* dried non-crystalline SiO2 with strained, surface-exposed Si and free OH at an areal density of 1.4 nm⁻², C atom (bonded to H, N and C, and to Si of the surface) of intact adsorbed pyrrole, adsorbed at an areal density of 0.69/nm²: HSE06 ΔSCF on r2SCAN+rVV10 geometries (remark: its lab check passed, but had no case like this; one small patch, and a learned potential made the glass; the surface is metastable, as it has a lower form) core-level C 1s binding energy (from the vacuum level of the adsorbate-free surface, calibrated to one measured line) 292.15 eV